DFT results

V2Mo3O12 (space group Pbcn) / r²SCAN+U / mass density: 3.42 g/cm3 / energy relative to the most stable decomposition products: 11 meV per atom
Sr4Ba3Ge13 (space group P3, No. 143) / r²SCAN / mass density: 5.23 g/cm3 / energy relative to the most stable decomposition products: 53 meV per atom / cohesive energy (E_coh): 3.75 eV/atom / DOS at EF: 0.32 per eV per atom
Hg3Os4Zr3Hf3H (space group Imm2, No. 44), no spin / r²SCAN / mass density: 14.27 g/cm3 / cohesive energy (E_coh): 5.60 eV/atom / DOS at EF: 0.386 per eV per atom
Fe5B4O12 (space group P-1, No. 2) / r²SCAN+U / mass density: 4.10 g/cm3